Computed values

Within LDA (VWN), ordered Ta$_{0.5}$Nb$_{0.5}$C (P$\bar{6}$) is found to have a density of states within about 0.4 eV of the Fermi level of 0.546 states/eV per atom.
In$_2$Ag$_9$Au (P4/mmm) (+2.4% biaxial strain in the (100) plane) was studied in LDA, where its density of states within about 0.4 eV of the Fermi level equals 0.261 states/eV per atom.